DFT results

Task: estimate the LDA result for SrCa2S3 (P-3m1, No. 164).
Answer: hole mass (harmonic mean over directions) 0.466 m_e, shear modulus (Hill average) 41.62 GPa, Young's modulus (Hill average) 102.8 GPa, elastic constant C11 116.0 GPa and elastic constant C12 33.39 GPa

Q: What does rVV10+SOC give for vanadium diselenide (R-3m, No. 166) (lattice parameters set to TaSe2 values)?
A: The density of states within about 0.2 eV of the Fermi level is 0.629 states/eV per atom, the largest spin moment on one atom is 1.163 μB and the largest orbital moment on one atom, in size is 0.018 μB.